{"compound": "BaAs2", "space_group": "Pc", "method": "r²SCAN+rVV10", "ΔEf [eV/atom]": -0.99}